Compound, Space group, System, Method, Result
CoNiCu, Imm2, "(010) surface, 7.2 Å film", r2SCAN, net moment 0.84 μB/atom
(100) W2Ti surface, "C2/m, #12", 7.8 Å thick film, r2SCAN, work function 3.70 eV